Computed values

crystal	case	theory	remark	result
gaseous AsF2Br	name: bromodifluoroarsine	ωB97M-V//ωB97X-D3(BJ)	not checked against measurements	ionization energy (adiabatic) 11.05 eV; adiabatic electron affinity (AEA) 1.43 eV; vertical photodetachment energy of the anion 3.65 eV
gaseous SbCl2(NHMe)	name: dichloro(methylamido)antimony	CCSD(T)//ωB97X-D3(BJ)	not checked against measurements; the ion is at best metastable	ionization energy (adiabatic) 8.75 eV
gaseous Ge(GeH3)Cl3	name: trichloro(germyl)germane	r2SCAN-D4//ωB97X-D3(BJ)	not checked against measurements	ionization energy (adiabatic) 9.62 eV; VEA 0.42 eV; adiabatic electron affinity (AEA) 1.61 eV; vertical photodetachment energy of the anion 3.26 eV
gaseous InCl2(NC4H8)	name: dichloro(pyrrolidino)indium	r2SCAN-D4//ωB97X-D3(BJ)	not checked against measurements; the ion is at best metastable	ionization energy (adiabatic) 7.50 eV
gaseous CBrI3	name: bromotriiodomethane	r2SCAN-D4//ωB97X-D3(BJ)	not checked against measurements	IP_ad (cation rearranges during geometry optimization) 8.80 eV; VEA 1.74 eV; adiabatic electron affinity (AEA) 2.36 eV; vertical photodetachment energy of the anion 2.78 eV
gaseous CH2CCl	-	ωB97M-V//ωB97X-D3(BJ)	not checked against measurements	ionization energy (adiabatic) 8.01 eV
gaseous GeClBr	name: bromochlorogermylene	r2SCAN-D4//ωB97X-D3(BJ)	not checked against measurements	ionization energy (adiabatic) 9.73 eV; VEA 1.35 eV; adiabatic electron affinity (AEA) 1.61 eV; vertical photodetachment energy of the anion 1.78 eV
gaseous IrMeCl2	name: dichloro(methyl)iridium	r2SCAN-D4//ωB97X-D3(BJ)	not checked against measurements; a ground state's spin is unsure	ionization energy (adiabatic) 9.06 eV
gaseous CFI3	name: fluorotriiodomethane	PBE0-D3(BJ)//ωB97X-D3(BJ)	not checked against measurements	IP_ad (cation rearranges during geometry optimization) 9.00 eV; VEA 1.36 eV; adiabatic electron affinity (AEA) 2.11 eV; vertical photodetachment energy of the anion 2.45 eV
gaseous RhClBr	name: bromochlororhodium	CCSD(T)//ωB97X-D3(BJ)	not checked against measurements; a ground state's spin is unsure	ionization energy (adiabatic) 9.78 eV
gaseous Sb(SiMe3)2	name: bis(trimethylsilyl)antimony	ωB97M-V//ωB97X-D3(BJ)	not checked against measurements; a ground state's spin is unsure	ionization energy (adiabatic) 7.10 eV
gaseous IrO2Cl2	name: dichlorodioxoiridium	CCSD(T)//ωB97X-D3(BJ)	not checked against measurements	ionization energy (adiabatic) 9.69 eV; VEA 2.84 eV; adiabatic electron affinity (AEA) 4.67 eV; vertical photodetachment energy of the anion 5.60 eV
gaseous CH3OCH2CH2O	-	ωB97M-V//ωB97X-D3(BJ)	not checked against measurements	adiabatic ionization energy (cation is a weakly bound complex of fragments) 5.69 eV
gaseous CClBr2I	name: dibromochloroiodomethane	ωB97M-V//ωB97X-D3(BJ)	not checked against measurements; the ion is at best metastable	IP_ad (cation rearranges during geometry optimization) 9.54 eV
gaseous CFClBr2	name: dibromochlorofluoromethane	CCSD(T)//ωB97X-D3(BJ)	not checked against measurements	IP_ad (cation rearranges during geometry optimization) 10.45 eV; VEA 0.10 eV; adiabatic electron affinity (AEA) 1.26 eV; vertical photodetachment energy of the anion 2.70 eV
gaseous InBr2(C2H4)	name: dibromo(ethylene)indium	ωB97M-V//ωB97X-D3(BJ)	not checked against measurements	ionization energy (adiabatic) 7.03 eV
gaseous CrOBr	name: bromooxochromium	CCSD(T)//ωB97X-D3(BJ)	not checked against measurements; a ground state's spin is unsure; spin-contaminated	ionization energy (adiabatic) 9.03 eV
gaseous TaI5	name: tantalum pentaiodide	CCSD(T)//ωB97X-D3(BJ)	not checked against measurements	IP_ad (cation rearranges during geometry optimization) 8.17 eV; adiabatic electron affinity (AEA) 3.08 eV
gaseous RuMeCl2	name: dichloro(methyl)ruthenium	CCSD(T)//ωB97X-D3(BJ)	not checked against measurements; a ground state's spin is unsure	ionization energy (adiabatic) 9.20 eV
gaseous GeH3Br	name: bromogermane	PBE0-D3(BJ)//ωB97X-D3(BJ)	not checked against measurements	ionization energy (adiabatic) 10.17 eV; adiabatic electron affinity (AEA) 0.45 eV; vertical photodetachment energy of the anion 2.20 eV
gaseous Mo(C4H6)(CO)2	name: (butadiene)dicarbonylmolybdenum	r2SCAN-D4//ωB97X-D3(BJ)	not checked against measurements; a ground state's spin is unsure	ionization energy (adiabatic) 7.21 eV
gaseous OsOF	name: fluorooxoosmium	r2SCAN-D4//ωB97X-D3(BJ)	not checked against measurements; a ground state's spin is unsure	ionization energy (adiabatic) 9.30 eV
gaseous CHCl=CHCl	name: (Z)-1,2-dichloroethylene	PBE0-D3(BJ)//ωB97X-D3(BJ)	the ion is twisted about the double bond	ionization energy (adiabatic) 9.28 eV
gaseous WCl2(OH)	name: dichloro(hydroxo)tungsten	PBE0-D3(BJ)//ωB97X-D3(BJ)	not checked against measurements; a ground state's spin is unsure	ionization energy (adiabatic) 7.67 eV; adiabatic electron affinity (AEA) 1.11 eV; vertical photodetachment energy of the anion 1.23 eV